complex of one oxygen vacancy and 2 hydrogen atoms near the a-SiO2/a-InGaZnO4 interface, 6.4 Å into the amorphous InGaZnO4 from interface 1 by HSE06 (remark: one site in one model; a nearby site is lower; a lower state of another sort isn't counted; a lower structure may be missing; the passivant doesn't stay bonded at the defect; includes a wider rearrangement of the stack; an unsure charge correction; its depth differs with its charge; not checked against measurements) → reaction energy of passivation with H2 as the atomic reservoir, EF at midgap of amorphous InGaZnO4 (negative if exothermic) -4.14 eV